DFT results

We ran r2SCAN meta-GGA on an O atom (bonded to 1 In and 2 Ga; 2.96 Å from the defect) at interstitial H (charge -1; as H on metal; nearest metals Ga at 1.5 Å, Ga at 2.3 Å, Ga at 2.9 Å, Ga at 3.3 Å and In at 3.4 Å) in amorphous In-Ga oxide (In:Ga = 1:5) (remark: such values missed their lab check; a learned potential made the glass; usually not the lowest form at this charge) and found that its electric quadrupole coupling constant C_Q of the O-17 nucleus is 6.17 MHz and its ηQ is 0.27. We ran HSE06 on r2SCAN geometries on an O atom (bonded to 4 In; 3.60 Å from the defect) at an O vacancy holding one H (charge -1; as H on metal; the missing O was bonded to 4 In; nearest metals In at 1.9 Å, In at 1.9 Å, In at 2.2 Å, In at 2.7 Å and In at 3.9 Å) in amorphous multicomponent oxide with In, Ga and Zn cations in a mole ratio of 4:1:1 (remark: such values missed their lab check; a learned potential made the glass; it may ionize in a larger cell; metals trap two of the electrons, and in HSE06 such forms are almost never as stable as charge +1; the sign means little, as η is near 1) and found that its electric quadrupole coupling constant C_Q of the O-17 nucleus is -3.35 MHz. When an O atom (bonded to 4 In; 2.98 Å from the defect) at interstitial H (charge -1; as H on metal; nearest metals In at 1.8 Å, In at 2.1 Å, In at 2.8 Å, In at 3.1 Å and In at 3.2 Å) in a-In-Zn-O (cation ratio In:Zn = 5:1) is calculated with LAK on r2SCAN geometries (remark: such values missed their lab check; a learned potential made the glass; usually not the lowest form at this charge), the electric quadrupole coupling constant C_Q of the O-17 nucleus is 1.67 MHz. When an O atom (bonded to 2 In and 1 Ga at 1.84 to 2.11 Å) in amorphous In-Ga oxide (In:Ga = 2:1) (defect-free, quenched sample 8) is calculated with r2SCAN with semicore states (remark: such values missed their lab check; a learned potential made the glass), the electric quadrupole coupling constant C_Q of the O-17 nucleus is 4.69 MHz. We ran HSE06 on r2SCAN geometries on an O atom (bonded to 2 In and 2 Zn; 3.47 Å from the defect) at an O vacancy with one H 2.1 Å away (charge -1; as H on metal; the missing O was bonded to 3 In; the metals nearest to the vacant site are In at 1.8 Å, In at 2.1 Å, In at 2.5 Å, In at 3.7 Å and In at 3.7 Å) in amorphous In-Ga-Zn oxide (In:Ga:Zn = 3:1:2) (remark: such values missed their lab check; a learned potential made the glass; the structure isn't a minimum in HSE06; it may ionize in a larger cell; metals trap two of the electrons, and in HSE06 such forms are almost never as stable as charge +1) and found that its electric quadrupole coupling constant C_Q of the O-17 nucleus is -1.73 MHz. When an O atom (bonded to 1 In and 3 Zn; 3.84 Å from the defect) (the lower in coupling of 2 such) at an O vacancy (charge +2; the missing O was bonded to 4 Zn; nearest metals Zn at 2.2 Å, Zn at 2.4 Å, Zn at 2.5 Å, Zn at 2.8 Å and Zn at 3.5 Å) in a-In-Zn-O (cation ratio In:Zn = 1:3) is calculated with HSE06 on r2SCAN geometries (remark: such values missed their lab check; a learned potential made the glass), the electric quadrupole coupling constant C_Q of the O-17 nucleus is -2.64 MHz. We ran r2SCAN with semicore states on an O atom (bonded to 2 Ga and 1 Zn at 1.83 to 1.99 Å) (the lower in coupling of 2 such) in a-Ga-Zn-O (cation ratio Ga:Zn = 2:1) (sample 4, generated by quenching, no defect introduced) (remark: such values missed their lab check; a learned potential made the glass) and found that its electric quadrupole coupling constant C_Q of the O-17 nucleus is 4.51 MHz. We ran LAK on r2SCAN geometries on an O atom (bonded to 2 In and 1 Ga; 3.26 Å from the defect) at an O vacancy (charge 0; the missing O was bonded to 2 In, 1 Ga and 1 Zn; nearest metals In at 1.7 Å, Zn at 1.9 Å, Ga at 2.1 Å, In at 2.7 Å and Zn at 3.7 Å) in amorphous In-Ga-Zn oxide (In:Ga:Zn = 2:1:3) (remark: such values missed their lab check; a learned potential made the glass) and found that its electric quadrupole coupling constant C_Q of the O-17 nucleus is 5.10 MHz. When an O atom (bonded to 2 Ga and 1 Zn; 2.87 Å from the defect) at an O vacancy (charge 0; the missing O was bonded to 2 Ga and 1 Zn; nearest metals Ga at 1.7 Å, Zn at 1.9 Å, Ga at 2.9 Å, Ga at 3.0 Å and Ga at 3.6 Å) in amorphous Ga-Zn oxide (Ga:Zn = 1:1) is calculated with LAK on r2SCAN geometries (remark: such values missed their lab check; a learned potential made the glass; includes a lasting rearrangement of the glass; the sign means little, as η is near 1), the electric quadrupole coupling constant C_Q of the O-17 nucleus is -3.64 MHz. We ran HSE06 on r2SCAN geometries on an O atom (bonded to 3 Ga; 3.20 Å from the defect) at an O vacancy (charge 0; the missing O was bonded to 2 Ga and 1 Zn; nearest metals Ga at 1.4 Å, Ga at 1.6 Å, Zn at 2.3 Å, Ga at 2.8 Å and Ga at 3.2 Å) in a-Ga-Zn-O (cation ratio Ga:Zn = 5:1) (remark: such values missed their lab check; a learned potential made the glass) and found that its electric quadrupole coupling constant C_Q of the O-17 nucleus is 5.13 MHz. When an O atom (bonded to 1 In and 2 Zn at 1.91 to 1.99 Å) in amorphous multicomponent oxide with In, Ga and Zn cations in a mole ratio of 2:1:2 (sample 6, generated by quenching, no defect introduced) is calculated with LAK on r2SCAN geometries (remark: such values missed their lab check; a learned potential made the glass), the electric quadrupole coupling constant C_Q of the O-17 nucleus is 4.76 MHz. We ran r2SCAN meta-GGA on an O atom (bonded to 1 In, 1 Ga and 1 Zn; 3.39 Å from the defect) at an O vacancy holding one H (charge +1; as H on metal; the missing O was bonded to 4 In; nearest metals In at 2.1 Å, In at 2.3 Å, In at 2.3 Å, In at 2.5 Å and In at 3.1 Å) in amorphous multicomponent oxide with In, Ga and Zn cations in a mole ratio of 3:1:1 (remark: such values missed their lab check; a learned potential made the glass) and found that its electric quadrupole coupling constant C_Q of the O-17 nucleus is 4.33 MHz and its ηQ is 0.52. We ran LAK on r2SCAN geometries on an O atom (bonded to 2 In and 3 Zn; to 2 In and 2 Zn without the defect; 3.62 Å from the defect) at an O vacancy with one H 4.1 Å away (charge -1; as H on metal; the missing O was bonded to 2 In and 2 Zn; the metals nearest to the vacant site are Zn at 1.6 Å, In at 1.8 Å, In at 2.5 Å, In at 3.1 Å and Zn at 3.3 Å) in a-In-Zn-O (cation ratio In:Zn = 1:1) (remark: such values missed their lab check; a learned potential made the glass; metals trap two of the electrons, and in HSE06 such forms are almost never as stable as charge +1) and found that its electric quadrupole coupling constant C_Q of the O-17 nucleus is 0.89 MHz. We ran r2SCAN with semicore states on an O atom (bonded to 2 In and 2 Zn at 1.99 to 2.51 Å) in a-In-Zn-O (cation ratio In:Zn = 1:2) (sample 3, generated by quenching, no defect introduced) (remark: such values missed their lab check; a learned potential made the glass) and found that its electric quadrupole coupling constant C_Q of the O-17 nucleus is 3.34 MHz. When an O atom (neighbours Ga at 1.83 Å (which has 4 O), Ga at 1.86 Å (5 O), Ga at 2.05 Å (5 O); H at 2.28 Å; 2.28 Å from the defect) at interstitial H (charge -1; as H on metal; nearest metals Ga at 1.5 Å, Ga at 1.7 Å, Ga at 2.9 Å, In at 3.0 Å and In at 3.3 Å) in amorphous In-Ga oxide (In:Ga = 1:1) is calculated with r2SCAN meta-GGA (remark: such values missed their lab check; a learned potential made the glass; usually not the lowest form at this charge), the electric quadrupole coupling constant C_Q of the O-17 nucleus is 5.87 MHz and the ηQ is 0.49. We ran LAK on r2SCAN geometries on an O atom (bonded to 1 In and 2 Ga at 1.86 to 2.16 Å) in InGaZnO4 (amorphous, quench rate = 3 K/ps) (sample 6, generated by quenching, no defect introduced) (remark: such values missed their lab check; a learned potential made the glass) and found that its electric quadrupole coupling constant C_Q of the O-17 nucleus is 5.29 MHz.